Simulation summary

aqueous equilibrium [Ce(H2O)9]⁴⁺ + C3H2O4²⁻ ⇌ [Ce(C3H3O4)(OH)(H2O)6]²⁺ + 2 H2O, ligand, in any protonation state: malonate
functional: PBE0-D3(BJ)/SMD//B3LYP-D4 with 12 explicit outer waters
remark: the same calculation in ωB97M-V/SMD missed its lab check; the method's mean absolute error on like measurements is 2.2 log units
log₁₀ K_bind (25 °C): 13.4

aqueous-phase ligand exchange [Cu(H₂O)₆]²⁺ + C₆H₅O⁻ → [Cu(C₆H₅O)(H₂O)₅]⁺ + H₂O, ligand, in any protonation state: phenolate
functional: ωB97M-V/SMD//B3LYP-D4 with 12 explicit outer waters
remark: this method missed its lab check; the method's mean absolute error on like measurements is 1.8 log units
log₁₀ K_bind (25 °C): 5.4
standard molar Gibbs energy of reaction at 25 °C: -30.9 kJ mol⁻¹